Calculated properties

Within r2SCAN+rVV10+SOC, Re₅V₃ in P4/mmm, No. 123 is found to have an E_form of -0.27 eV/atom.